formula  symmetry  theory  result  measured
Y$_2$POF  P-3m1, No. 164  r²SCAN+rVV10  ρ 4.73 g/cm3; energy relative to the most stable decomposition products 147 meV/atom; atomization energy per atom 6.36 eV atom⁻¹  -
ZnNb$_5$Zr$_2$  P4mm, No. 99  r2SCAN  ρ 7.90 g/cm3; energy relative to the most stable decomposition products 53 meV/atom; density of states at the Fermi level 1.13 per eV per atom  -
Pd$_2$Mg$_3$Y  P6/mmm, No. 191  PBE  ρ 5.10 g/cm3; energy relative to the most stable decomposition products 73 meV/atom; atomization energy per atom 3.22 eV atom⁻¹; density of states at the Fermi level 0.56 per eV per atom  -
CsLi2Sb  Pmmn  r2SCAN  ρ 3.48 g/cm3; energy relative to the most stable decomposition products -25 meV/atom; atomization energy per atom 2.30 eV atom⁻¹  -
Sc$_2$CCl  P6$_3$/mmc, No. 194  r²SCAN+rVV10  ρ 3.66 g/cm3; atomization energy per atom 5.81 eV atom⁻¹; density of states at the Fermi level 0.469 per eV per atom  -
Sc$_2$N  R-3m, No. 166  r2SCAN  ρ 3.60 g/cm3; atomization energy per atom 5.70 eV atom⁻¹; density of states at the Fermi level 0.744 per eV per atom  -
Cu2AsPS2  C2221  r2SCAN  ρ 4.54 g/cm3; energy relative to the most stable decomposition products 75 meV/atom; atomization energy per atom 3.52 eV atom⁻¹  -
Ge5Te4I2  Cm  vdW-DF-cx  ρ 5.92 g/cm3  -
VAl$_3$O$_7$  R3m, No. 160  r2SCAN  ρ 3.37 g/cm3; energy relative to the most stable decomposition products 57 meV/atom; atomization energy per atom 6.22 eV atom⁻¹  -
TlK  Cmce, No. 64  r2SCAN  ρ 5.04 g/cm3; energy relative to the most stable decomposition products -9 meV/atom; atomization energy per atom 1.65 eV atom⁻¹  -
γ-gallium selenide  -  r²SCAN+rVV10  ρ 5.03 g/cm3; energy relative to the most stable decomposition products -90 meV/atom; atomization energy per atom 3.54 eV atom⁻¹  GaSe (phase not stated): density = 5.03 g/cm³ (298 K)
LiH (lithium hydride)  Fm-3m, No. 225  r²SCAN+D4  ρ 0.83 g/cm3; energy relative to the most stable decomposition products -131 meV/atom  density = 0.78 g/cm³ (relative density)
Ac3O4Br  Cm  r2SCAN  ρ 7.79 g/cm3; energy relative to the most stable decomposition products 81 meV/atom; atomization energy per atom 6.32 eV atom⁻¹  -
Cs3NaTe2  Cmcm  PBEsol  ρ 3.89 g/cm3  -
CdSb$_2$S$_3$I$_2$  C2/m, No. 12  r²SCAN+D4  ρ 4.89 g/cm3; energy relative to the most stable decomposition products 36 meV/atom  -
BeRh2O4  Fd-3m  r2SCAN  ρ 6.92 g/cm3; atomization energy per atom 5.08 eV atom⁻¹  -
Mo$_6$CdS$_8$  R-3, No. 148  r2SCAN  ρ 5.66 g/cm3; energy relative to the most stable decomposition products -2 meV/atom; atomization energy per atom 4.68 eV atom⁻¹; density of states at the Fermi level 0.62 per eV per atom  -
Bi$_4$RuI$_2$  I4/m, No. 87  rev-vdW-DF2  ρ 8.22 g/cm3; energy relative to the most stable decomposition products -7 meV/atom  -
Rb$_3$Lu$_2$As$_3$O$_{12}$  C2/c, No. 15  r2SCAN  ρ 5.08 g/cm3; energy relative to the most stable decomposition products 40 meV/atom; atomization energy per atom 4.96 eV atom⁻¹  -
YHI  R-3m, No. 166  r²SCAN+rVV10  ρ 5.18 g/cm3; atomization energy per atom 3.91 eV atom⁻¹; density of states at the Fermi level 0.113 per eV per atom  -
InPd$_2$Y  P6$_3$/mmc, No. 194  r2SCAN  ρ 8.66 g/cm3; energy relative to the most stable decomposition products 13 meV/atom; atomization energy per atom 4.54 eV atom⁻¹; density of states at the Fermi level 0.52 per eV per atom  -
AgAlS2  P-4m2  r2SCAN  ρ 3.90 g/cm3; energy relative to the most stable decomposition products 37 meV/atom; atomization energy per atom 3.97 eV atom⁻¹  AgAlS2 (chalcopyrite, I-42d): density = 3.94 g/cm³
lautite (CuAsS)  -  r²SCAN+D4  ρ 4.97 g/cm3; energy relative to the most stable decomposition products -24 meV/atom  CuAsS (lautite, Pna21): density = 4.818 g/cm³ (calculated from X-ray cell)
ilmenite-type NiMnO3  R-3  r²SCAN+U  ρ 5.67 g/cm3; energy relative to the most stable decomposition products -45 meV/atom  -